Calculated properties

When a TiO<sub>2</sub>/GeO<sub>2</sub> superlattice (rutile phase, (001) stacking) (alternating layers 3 and 3 cation planes thick, mechanically free) is calculated with GGA-PBEsol (remark: not checked against measurements), the energy relative to 0.5 rutile TiO2 + 0.5 rutile GeO2 is 91.6 meV per formula unit.